When a (001)-oriented surface of GdBiO4 (P21/c, monoclinic) (t_film = 11.6 Å) is calculated with SevenNet-l3i5 (machine-learned potential), the surface energy per unit area is 0.97 J m⁻². We ran MACE-MPA-0+D3(BJ) (machine-learned potential) on a (010)-oriented surface of Cs2WO2F4 (C2/m, monoclinic) (t_film = 12.3 Å) and found that its surface energy per unit area is 0.41 J m⁻².